Computed values

* LiBr, sheet, +0.8% biaxial strain in its plane: PET-OMat-S (machine-learned potential) lowest zone-center optical phonon frequency (negative if imaginary) 63.00 cm-1
* TiAl (P-6m2), +1.6% biaxial strain in the (11-20) plane: DFT (PBE) lowest zone-center optical phonon frequency (negative if imaginary) 160.9 cm-1